First-principles data

We ran r²SCAN on a F_{i} center in ZrB2 [P6/mmm] (p(HF) = p(H2) = 1 bar, assuming no compound formation) (remark: not checked against measurements) and found that its log10 of the fluorine solubility (atoms per host atom) at 100 °C is -78.6, its log10 of the fluorine solubility (atoms per host atom) at 400 °C is -45.9 and its log10 of the fluorine solubility (atoms per host atom) at 800 °C is -30.7.

We ran PBEsol on rescaled r2SCAN geometries on a F_{i} center in AlTi2C [P6_3/mmc] (p(F2) = 1 bar, compound formation neglected) (remark: not checked against measurements; beyond the dilute limit, so only a formal value) and found that its log10 of the fluorine solubility (atoms per host atom) at 100 °C is 35.8, its log10 of the fluorine solubility (atoms per host atom) at 400 °C is 18.0 and its log10 of the fluorine solubility (atoms per host atom) at 800 °C is 9.8.